We ran DFT (LDA) on the (11-20) face of AlGaN2 [P3m1] (4.8 Å film) and found that its VBM depth below vacuum is 5.74 eV.

We ran DFT-PBE on O4SiSn [C2] and found that its K0 is 18 GPa.

We ran DFT-PBE on a sheet of BN [P-6m2] (3 layers) and found that its VBM depth below vacuum is 5.77 eV.

When a neutral sulfur-on-selenium antisite defect (S_{Se}) in Pb4SSeTe2 [Pmm2] (32-atom cell, from the pure elements) is calculated with PET-OMat-S (machine-learned potential), the defect formation energy is 0.11 eV.

When a neutral tantalum-on-molybdenum antisite defect (Ta_{Mo}) (site 2 of 2) in Mo2ReS8Ta [Pmm2] (24-atom cell) is calculated with r2SCAN+D3(BJ), the calculated largest energy gap near the Fermi level is 0.463 eV and the calculated HOMO-LUMO energy gap ΔEHL is 0.000 eV.

When the (100) surface of GeSiO4 [Cmmm] (6.1 Å film) is calculated with DFT-PBEsol, the mean nearest-neighbor separation is 1.746 Å, the film thickness measured between the outermost atomic centers is 5.812 Å and the closest atom–atom distance is 1.666 Å.

We ran DFT-PBE on the (001) surface of Ti3Sn [Cmcm] (4.7 Å film) and found that its γ_surf is 1.51 J/m^2.

We ran SevenNet-0 (machine-learned potential) on C3GeSi6 [Cm] and found that its G_VRH is 44.84 GPa, its polycrystalline Young's modulus (Hill) is 118.2 GPa and its maximum phonon frequency at Γ (simulation cell) is 858.2 cm^-1.